Within a fit to the RPA's screening (on r²SCAN's bands), silver magnesium gallium telluride (AgMgGaTe3) (space group Cc) is found to have an inverse range of the screening of 1.13 Å⁻¹.
intermetallic SrPdCu (space group Imma) was studied in r2SCAN meta-GGA, where its energy of formation equals -0.4 eV per atom.